We ran r²SCAN on Ca2CuZn in Amm2, orthorhombic and found that its mean Bader charge (Ca) is 1.30 e, its mean Bader charge (Cu) is -1.37 e and its mean Bader charge (Zn) is -1.23 e. When Sr3Ca6Mg in P21/m is calculated with r²SCAN, the mean Bader charge (Sr) is 0.80 e, the mean Bader charge (Ca) is 0.07 e and the mean Bader charge (Mg) is -2.84 e. When Ag3GeSe2S2 in C2, monoclinic is calculated with r²SCAN, the mean Bader charge (Ag) is 0.42 e, the mean Bader charge (Ge) is 1.21 e, the mean Bader charge (Se) is -0.52 e and the mean Bader charge (S) is -0.72 e. We ran r²SCAN on La3Ge5 in Fdd2, orthorhombic and found that its mean Bader charge (La) is 1.45 e and its mean Bader charge (Ge) is -0.87 e. When Pt3Au2 in R-3m, rhombohedral is calculated with r²SCAN, the mean Bader charge (Pt) is -0.04 e and the mean Bader charge (Au) is 0.05 e. We ran r²SCAN on YSc2AuC in P4/mmm, tetragonal and found that its mean Bader charge (Y) is 1.72 e, its mean Bader charge (Sc) is 1.59 e, its mean Bader charge (Au) is -2.55 e and its mean Bader charge (C) is -2.34 e. We ran r²SCAN on Ba3AuAl4 in Pmmn, orthorhombic and found that its mean Bader charge (Ba) is 1.17 e, its mean Bader charge (Au) is -2.23 e and its mean Bader charge (Al) is -0.32 e. We ran r²SCAN on Sc3MgCu4 in R-3m, rhombohedral and found that its mean Bader charge (Sc) is 1.50 e, its mean Bader charge (Mg) is 1.53 e and its mean Bader charge (Cu) is -1.51 e. We ran r²SCAN on Sr3Cu4Zn4 in Immm, orthorhombic and found that its mean Bader charge (Sr) is 1.35 e, its mean Bader charge (Cu) is -0.68 e and its mean Bader charge (Zn) is -0.33 e. When C10H8Cl4CuN2 in P-1, triclinic is calculated with r2SCAN+rVV10, the mean Bader charge (N) is -1.30 e, the mean Bader charge (H) is 0.11 e, the mean Bader charge (Cu) is 1.05 e, the mean Bader charge (C) is 0.23 e and the mean Bader charge (Cl) is -0.42 e. When YSc2Au4In in R-3m is calculated with r²SCAN, the mean Bader charge (Y) is 1.80 e, the mean Bader charge (Sc) is 1.64 e, the mean Bader charge (Au) is -1.37 e and the mean Bader charge (In) is 0.42 e. We ran r²SCAN on Mg4Cu2In3 in C2/m, monoclinic and found that its mean Bader charge (Mg) is 1.46 e, its mean Bader charge (Cu) is -1.34 e and its mean Bader charge (In) is -1.05 e. We ran r²SCAN on Hf2FeCo2 in Immm, orthorhombic and found that its mean Bader charge (Hf) is 1.43 e, its mean Bader charge (Fe) is -0.26 e and its mean Bader charge (Co) is -1.30 e. When BaCu2P2S6 in P-1, triclinic is calculated with r²SCAN, the mean Bader charge (Ba) is 1.57 e, the mean Bader charge (Cu) is 0.55 e, the mean Bader charge (P) is 1.26 e and the mean Bader charge (S) is -0.86 e. We ran r²SCAN on Ca2CoGe2 in C2/m, monoclinic and found that its mean Bader charge (Ca) is 1.34 e, its mean Bader charge (Co) is -0.31 e and its mean Bader charge (Ge) is -1.19 e. We ran r²SCAN on La2MoN3 in Immm and found that its mean Bader charge (La) is 1.79 e, its mean Bader charge (Mo) is 1.32 e and its mean Bader charge (N) is -1.63 e. We ran r2SCAN+U on Ni5Ti(PO4)6 in R3, rhombohedral and found that its mean Bader charge (Ni) is 1.51 e, its mean Bader charge (Ti) is 2.48 e, its mean Bader charge (P) is 3.89 e and its mean Bader charge (O) is -1.39 e. We ran r2SCAN+rVV10 on Bi2Se4Cl7 in P-1 and found that its mean Bader charge (Bi) is 1.75 e, its mean Bader charge (Se) is 0.19 e and its mean Bader charge (Cl) is -0.61 e. We ran r²SCAN on Au5ZnSn in P4/mmm and found that its mean Bader charge (Au) is -0.28 e, its mean Bader charge (Zn) is 0.64 e and its mean Bader charge (Sn) is 0.79 e. When Sr2Pt3CuSb4 in P-4m2 is calculated with r²SCAN, the mean Bader charge (Sr) is 1.45 e, the mean Bader charge (Pt) is -1.14 e, the mean Bader charge (Cu) is -0.03 e and the mean Bader charge (Sb) is 0.14 e. When Ca2ZnIn in Fm-3m, cubic is calculated with r²SCAN, the mean Bader charge (Ca) is 1.31 e, the mean Bader charge (Zn) is -1.02 e and the mean Bader charge (In) is -1.60 e. We ran r²SCAN on Zr2MnIn in Pmma, orthorhombic and found that its mean Bader charge (Zr) is 0.92 e, its mean Bader charge (Mn) is -0.82 e and its mean Bader charge (In) is -1.02 e. We ran r²SCAN on Nb5Ru6Au in Immm, orthorhombic and found that its mean Bader charge (Nb) is 1.26 e, its mean Bader charge (Ru) is -0.92 e and its mean Bader charge (Au) is -0.79 e. When Co7Ga in Fm-3m, cubic is calculated with r²SCAN, the mean Bader charge (Co) is -0.04 e and the mean Bader charge (Ga) is 0.25 e.